SrZrSbAsO8 (Cm) by MS2 (remark: doubtful: it includes the strain energy of another functional's geometry) → heat of formation -2.16 eV per atom
CaCdGe2As4 (P1) by DFT (PBEsol) → heat of formation -0.22 eV per atom
ZrTe3 (P4/nmm) by SG4 → heat of formation -0.45 eV per atom
InAl5P2As4 (Cm) by PET-MAD-S 1.6 (machine-learned potential) → heat of formation -0.59 eV per atom